DFT results

1. TaW₈ intermetallic [I4/mmm]: DFT (r2SCAN) calculated VBM–CBM gap 0.00 eV